formula; symmetry; system; theory; remark; result
Ir diffusion in fcc Rh (bulk); -; -; r2SCAN meta-GGA; this method missed its lab check; Q = E_f + Em (E_f = 0 if no defect must form) 4.07 eV
gas-phase protolysis Cu(acac)2 + CH3CH(CH3)OH → Cu(CH3CH(CH3)O)(acac) + Hacac; -; Hacac: acetylacetone (enol), acac: acetylacetonate; r2SCAN-D4//ωB97X-D3(BJ); the same calculation in ωB97M-V missed its lab check on transition metals' reaction enthalpies; reaction enthalpy ΔHr (298 K) 89.6 kJ mol⁻¹
Ga₂O₃ in the amorphous phase; -; "O atom (bonded to 3 Ga; 3.90 Å from the defect) at interstitial H (charge +1; as a hydroxyl; nearest metals Ga at 2.4 Å, Ga at 2.4 Å, Ga at 2.6 Å, Ga at 2.7 Å and Ga at 3.4 Å)"; HSE06 on r2SCAN geometries; "such values missed their lab check; a learned potential made the glass"; ¹⁷O quadrupole coupling constant (C_Q) 5.61 MHz
CaF₂ (111); -; reaction Ca(C2H5)2* → Ca vacancy + Ca(C2H5)2(g) at a top Ca atom (originally bonded to 7 F), 1.52 nm² cell; HSE06-D3(BJ)//r2SCAN+rVV10; not checked against measurements; E_des of the etch product 5.71 eV
gas-phase protolysis Hf(N(CH3)2)3Cp + HCOOH → Hf(N(CH3)2)2(HCOO)Cp + HN(CH3)2; -; -; PBE0-D3(BJ)//ωB97X-D3(BJ); the same calculation in ωB97M-V missed its lab check on transition metals' reaction enthalpies; reaction enthalpy ΔHr (298 K) -97.8 kJ mol⁻¹
gaseous SiCpMe3; -; name: (cyclopentadienyl)trimethylsilane; binary-encounter-Bethe (BEB) theory on G0W0 levels//ωB97X-D3(BJ); not checked against measurements; "total electron ionization cross section at 70 eV 25.7 Å²; total electron ionization cross section at 100 eV 24.6 Å²; total electron ionization cross section at 200 eV 19.1 Å²; total electron ionization cross section at 500 eV 11.0 Å²; total electron ionization cross section at 1000 eV 6.60 Å²"
cubic NbC; No. 225; solute Cd atoms, rich limits set by the pure elements or spontaneous vacancies, ignoring other compounds; r2SCAN meta-GGA; "not checked against measurements; this route is in doubt"; "Q_int (equilibrium, Nb-rich, from the most stable site) 9.49 eV; Q_int (equilibrium, C-rich, from the most stable site) 9.55 eV"
orthorhombic TiSi₂; No. 70; random substitution of silicon by gallium, 11.9 per 100 lattice sites, or 18% of the Si sites; LDA on PBEsol geometries; -; electronic density of states at the Fermi energy, N(EF) 0.50 states/(eV atom)
tetragonal WSi₂; No. 139; suspended (110)-oriented film, 4.09 nm in thickness,, 18 atomic layers, 300 K, current along [1-10]; PBEsol + non-self-consistent spin-orbit coupling on rescaled r2SCAN geometries; not checked against measurements; "ballistic-limit G/W 11.9 G₀/nm; specific ballistic conductance Gb/A 0.225 ×10¹⁵ S/m²; ballistic conductance per unit area normalised by its bulk value 1.70; σ/σ_bulk (same constant τ) 0.960"
an extra Zn atom in amorphous SiBCN with 8% H; -; Fermi level at mid-gap; DD-PBE0 on r2SCAN geometries; "not checked against measurements; the glass is a bond-switching model; no lower charge was tried; the guest binds to a flaw of the glass in some cells"; stable charge state q 0.00 e
gas-phase dissociative electron attachment e⁻ + LaCp2Br → LaCpBr + Cp⁻; -; -; B2GP-PLYP-D3(BJ)//ωB97X-D3(BJ); not checked against measurements; minimum energy thermochemically required for the reaction at 0 K 2.77 eV
MgO; Fm-3m; vanadium (V, which isn't a vacancy) on Mg's site, net spin 1 μB at charge +2 and 2 μB at charge +1; DD-r2SCAN; such values missed their lab check; "photoluminescence linewidth at 0 K for recombination of a conduction-band electron with the defect in charge state +2 0.79 eV; emission linewidth at 0 K for hole capture by the +1 charge state 0.73 eV"
CCHC* → CHC* + C* on the Si-terminated (210) facet of HfSi in the b < c < a axis setting; -; -; optB88-vdW//rev-vdW-DF2; "not checked against measurements; the surface itself rearranges"; reaction energy at infinite separation of the adsorbed species 0.83 eV
splitting of adsorbed CH₄ into adsorbed CH₃ and one hydrogen adatom on Si-terminated NbSi₂(10-12) with silicon predeposited at an areal density of 15.6 atoms/nm²; -; 1.53 nm² cell; harmonic transition-state theory on RPBE//rev-vdW-DF2; "an adsorbed state may be short-lived; the layer has a lower arrangement that the search missed; the layer is metastable; may be too fast, as any rise to the separated fragments isn't counted; the reactant is unbound in this method, so this means little"; "log10 of the forward rate constant in s⁻¹ at 200 °C -9.3; log10 of the forward rate constant in s⁻¹ at 300 °C -5.9; log10 of the forward rate constant in s⁻¹ at 400 °C -3.5"
a shorted capacitor of polar (Pca21) Hf0.5Zr0.5O2 (111) between Pt(111) electrodes; -; 6 cation planes thick, ordered alloy, fcc Pt strained to fit the film, abrupt single-domain model, polarization counted from cubic fluorite, with Si in place of all the outermost cations at its top interface, polarized away from the top interface; r2SCAN+rVV10; "the same calculation in HSE06 missed its lab check; an electrode reconstructed; rough, as the potential in the film isn't linear; the film became distorted at an interface"; "electron Schottky barrier height with polarization pointing away from the interface 3.54 eV; electron Schottky barrier height with polarization pointing toward the interface 2.47 eV; Schottky barrier for holes ΦBp (P away from the contact) 0.87 eV; hole Schottky barrier height with polarization pointing toward the interface 1.94 eV"
a-InGaZnO (In:Ga:Zn = 2:1:3); -; "In atom (bonded to 6 O; 3.57 Å from the defect) at interstitial H (charge -1; as a hydroxyl; nearest metals Zn at 2.5 Å, Zn at 2.6 Å, In at 2.8 Å, Ga at 3.0 Å and In at 3.2 Å)"; r2SCAN meta-GGA; "such values missed their lab check, which had only other elements; a learned potential made the glass; it may ionize in a larger cell; metals trap two of the electrons, and in HSE06 such forms are almost never as stable as charge +1; includes a lasting rearrangement of the glass"; "nuclear quadrupole interaction constant C_Q(¹¹⁵In) -204 MHz; η (EFG) 0.71"